Computed values

first transition state in the aqueous cleavage of the Si-Si bond of SiH2-Si on an edge of a ten-atom cage cut from silicon and capped with H, as on a (100) face (a cluster model of silicon) by water (helped by H3PO4), 3 further explicit waters, etchant at 1 mol/L, direct path with no adduct; at this point: Si-O forms, Si-Si breaks and 2 H transfers | B3LYP-D4/C-PCM | Si-Si distance (bond to the leaving group) 2.873 Å | magnitude of the imaginary frequency 42 cm-1 | Si-O distance (forming bond) 1.791 Å | angle between the forming bond and the bond to the leaving group 175 degrees